Calculated properties

Calculations on AsC$_{2}$Mo$_{6}$P (Amm2) with hybrid DFT (HSE06) (remark: doubtful: the cell and its end members may not have kept one structure) yield a Mo$_{3}$CAs–Mo$_{3}$CP mixing energy (Cmcm endmembers as reference) of 10.41 meV per atom.